First-principles data

| Formula | Symmetry | Theory | Shear modulus G [GPa] | E-modulus [GPa] |
|---|---|---|---|---|
| NiBeB | Pnma | r2SCAN | 98 | 256 |
| Co2VO4 | Cm | r2SCAN+U | 41 | 115 |
| Ag2BeSnSe4 | I-4 | r2SCAN+rVV10 | 16 | 43 |
| Sc5Pd2H6 | I4/mmm | r2SCAN | 49 | 129 |